{"compound": "Ca2BO3F", "space_group": "R-3c", "method": "HSE06+BSE", "electron–hole binding energy of the lowest direct excitonic state [eV]": 1.552, "BSE refractive index at 589 nm": 1.453}